Simulation summary

formula  case  method  remark  result
amorphous SiO2 surface bearing 4.1 OH per square nanometre  etch step (*O)3Si(OH) + H2O(g) → (*O)2Si(OH)2 + *OH (H2O breaking the Si-O back bond), Si site with initial Si–O bond lengths of 1.60, 1.63, 1.64 and 1.64 Å, cell area 1.45 nm²  rev-vdW-DF2//r2SCAN+rVV10  r2SCAN+rVV10 missed its lab check on barriers; a higher saddle may lie on the way; one patch of a glass that a learned potential made; one site of one small amorphous model; the surface is metastable, as it has a lower form  reaction barrier with respect to the adsorbed reactant 1.51 eV; TS energy relative to separated reactants 0.94 eV; barrier height for the reverse reaction 1.76 eV
bare Si0.5Ge0.5(100) slab whose surface dimers are buckled with p(2×2) periodicity  reaction AsH3 → AsH2* + H*, in-plane cell area 1.22 nm²  HSE06-D3(BJ)//r2SCAN+rVV10  r2SCAN+rVV10 missed its lab check on barriers; a lower path may exist; one random arrangement of the alloy  energy barrier with respect to the adsorbed state 0.39 eV; TS energy relative to separated reactants -0.77 eV
BPSG oxide with atomic ratios B/Si = 3/14 and P/Si = 2/14 (simulation cell Si28B6P4O75)  reaction P-O + H2 → P-H + H-O of one molecule with one P-O bond, at the bond with the most stable TS found  rev-vdW-DF2 on r2SCAN+rVV10 geometries  barely checked against measurements; the glass is a bond-switching model; probably about 0.2 eV too low, to judge by coupled cluster on molecules; a higher saddle may lie on the way; the H passes by way of another atom  activation barrier ΔE‡ referenced to the molecule's most stable precursor state at the bond 1.05 eV
clean Si(001)-2×1 with a single Sn atom at the nearest non-bonded equivalent surface site  reaction PH3(g) → PH2* + H* (dissociative adsorption) at the two atoms of one dimer (bare Si and bare Si), in-plane supercell area 2.36 nm²  RPBE//r2SCAN+rVV10  r2SCAN+rVV10 missed its lab check on barriers; the adsorbed state is at another site  activation energy with respect to the adsorbed reactant 0.83 eV
hydrogen-covered germanium (110) surface  reaction GeH4(g) + H* → GeH3* + H2(g) (exchange with a surface group; the molecule's Ge atom gives one of its own H atoms to the leaving group, and takes the surface's) at a surface Ge atom, in-plane supercell area 1.36 nm²  RPBE//r2SCAN+rVV10  not checked against measurements; the saddle covers only part of the step  activation energy with respect to the adsorbed reactant 2.00 eV; transition state energy with respect to the isolated reactants 2.08 eV; energy barrier of the reverse surface reaction, from adsorbed products 2.14 eV; overall kinetic barrier for reaction and desorption (largest cumulative climb between any state and a later one) 2.08 eV
Si(111) with one H bonded to every outermost Si atom  etch step (*Si)2SiF2 + F(g) → (*Si)SiF3 + *Si• (F• breaking the Si-Si back bond; once the site has reacted with 1 HF), 1.15 nm² slab cell  r2SCAN+rVV10  this method missed its lab check on barriers; no saddle was found; semilocal DFT tends to lower or remove radicals' barriers; the path was followed in a higher electronic state  activation barrier from the start of the path 0.00 eV
Mo(110) (clean surface)  reaction Ti(NMe2)4 → Ti(NMe2)3* + NMe2* (Ti(NMe2)4 = tetrakis(dimethylamido)titanium), in-plane cell area 1.12 nm²  r2SCAN+rVV10  this method missed its lab check on barriers  energy barrier with respect to the adsorbed state 0.49 eV; TS energy relative to separated reactants -3.04 eV
native oxide of molybdenum, modeled as amorphous MoO3 with 4.1 OH per nm²  reaction Ru(tmm)(CO)3 → Ru(tmm)(CO)2* + CO (Ru(tmm)(CO)3 = tricarbonyl(trimethylenemethane)ruthenium), in-plane cell area 1.46 nm²  rev-vdW-DF2//r2SCAN+rVV10  r2SCAN+rVV10 missed its lab check on barriers; a lower path may exist; its electronic state is in doubt; may be too low, as electrons probably enter the slab's coarsely sampled conduction band; one patch of a glass that a learned potential made  energy barrier with respect to the adsorbed state 1.87 eV; TS energy relative to separated reactants 1.21 eV
Si(001)-(2×1):Cl with a single P atom directly beneath the reaction site  reaction SiCl2(g) + Cl* → SiCl3* (insertion in a surface bond) at a surface Si atom, in-plane supercell area 2.36 nm²  RPBE//r2SCAN+rVV10  not checked against measurements  E_a (relative to the path's starting point) 0.68 eV; transition state energy with respect to the isolated reactants 0.84 eV; reverse activation barrier E_a(rev) 1.09 eV; ΔE‡_overall, largest rise from any state to a subsequent one 1.00 eV
clean AlN(10-10)  reaction In(CH3)3(g) → In(CH3)2* + CH3* (dissociative adsorption; In(CH3)2 goes to the N atom and CH3 to the Al atom) at two bonded surface atoms (bare Al and bare N), 1.23 nm² cell  r2SCAN+rVV10  this method missed its lab check on barriers; a lower path may exist; no saddle was found  E_a (relative to the path's starting point) 0.00 eV
clean Si0.75Ge0.25(001)-(2×1) with a_in-plane = a_Si (ε = −1.0%)  reaction Ge (adatom) + Si (top layer) → Ge (top layer) + Si (adatom) (an adatom's exchange into the top layer), in-plane supercell area 2.36 nm²  rev-vdW-DF2//r2SCAN+rVV10  not checked against measurements; a spin crossing wasn't calculated; one random arrangement of the alloy  energy barrier 1.19 eV; reverse activation barrier E_a(rev) 0.89 eV
clean Si(001)-(2×1) with its surface layer replaced by Ge  reaction Ga (adatom) + Ge (top layer) → Ga (top layer) + Ge (adatom) (an adatom's exchange into the top layer), in-plane supercell area 2.36 nm²  rev-vdW-DF2//r2SCAN+rVV10  not checked against measurements  energy barrier 0.77 eV; reverse activation barrier E_a(rev) 0.38 eV